Simulation summary

Compound & Space group & Method & Result \\
\hline
Fr2KAmF6 & Fm-3m & HSE & calculated lowest direct bandgap 3.72 eV \\
FeTa2S5 & Cmcm & r²SCAN+rVV10 & formation energy per atom -1.0 eV/atom \\